When triclinic C<sub>31</sub>H<sub>16</sub>BF<sub>13</sub>N<sub>2</sub> (P1) is calculated with r2SCAN+rVV10, the 2p orbital population per C atom (occupied states) is 2.6, the centre of gravity of the occupied C 2p states with respect to the top of the valence band is -5.41 eV, the 1s orbital population per H atom (occupied states) is 0.7, the centre of gravity of the occupied H 1s states with respect to the top of the valence band is -5.79 eV, the 2p orbital population per B atom (occupied states) is 1.1 and the centre of gravity of the occupied B 2p states with respect to the top of the valence band is -7.01 eV.
When orthorhombic SnLa<sub>3</sub>Te<sub>2</sub> (Immm) is calculated with r2SCAN+rVV10, the real part of the dielectric function at 633 nm is 6.2 and the Im(ε) at 633 nm is 9.6.
We ran r²SCAN on triclinic Np<sub>4</sub>CdO<sub>12</sub> (P-1) and found that its density-of-states mass of conduction electrons is 3.7 m_0, its effective density of states at the conduction band edge at 300 K is 1.8e+20 cm^-3, its energy of the next same-spin conduction band above the lowest conduction band is 0.02 eV, its E<sub>CBM</sub>(opposite spin) − E<sub>CBM</sub> is 0.06 eV, its m<sub>h</sub>* is 15 m_0 and its valence-band density-of-states effective mass is 8.8 m_0.
We ran r2SCAN shifted to the HSE06 gap on tetragonal Ta<sub>2</sub>CeBa<sub>2</sub>N<sub>6</sub> (I4/mmm) and found that its real part of the refractive index at 589 nm with the electric field perpendicular to c is 3.74 and its refractive index for 589 nm light polarised parallel to the c-axis is 3.26.
When orthorhombic CuSbOSe (Aem2) is calculated with r²SCAN, the average net Bader charge per Cu atom is 0.39 e, the average net Bader charge per Sb atom is 1.70 e, the average net Bader charge per O atom is -1.29 e and the average net Bader charge per Se atom is -0.81 e.
We ran r²SCAN on monoclinic Pt<sub>3</sub>La<sub>6</sub>Ge (P2<sub>1</sub>/m) and found that its ΔH<sub>f</sub> is -0.97 eV per atom.
We ran r²SCAN on hexagonal Ta<sub>2</sub>Hf<sub>3</sub>Ge<sub>3</sub> (P6<sub>3</sub>/mcm) and found that its real part of the dielectric function at 633 nm is 7.5 and its Im(ε) at 633 nm is 25.
When rhombohedral Ga<sub>2</sub>Ni<sub>3</sub>Mg<sub>2</sub> (R-3m) is calculated with r²SCAN, the abs. cross section per particle volume (small sphere in water, 400–700 nm) is 22 μm²/μm³ and the abs. cross section per particle volume (small sphere in water, 700–1350 nm) is 5.5 μm²/μm³.
When monoclinic RhRu<sub>5</sub> (Cm) is calculated with r²SCAN, the interband ε<sub>2</sub> at 3 eV is 34 and the interband ε<sub>2</sub> at 5 eV is 8.0.
When orthorhombic HPOF<sub>2</sub> (Pbca) is calculated with r2SCAN+SOC, the valence-band spin splitting is 0.00 meV, the k-linear spin-splitting coefficient of the valence band is 0.00 eV Å, the conduction band spin-splitting energy is 0.00 meV and the conduction-band spin-splitting constant α is 0.00 eV Å.
When Pr7Ni3 (P63mc) is calculated with r²SCAN, the CIELAB lightness is 83, the a* is -2, the b* (CIELAB color) is 1 and the chroma (C*<sub>ab</sub>) is 3.
We ran r²SCAN on monoclinic Ag<sub>4</sub>PtBa<sub>7</sub> (Cm) and found that its electronic density of states N(E<sub>F</sub>) with SO coupling is 0.68 per eV per atom.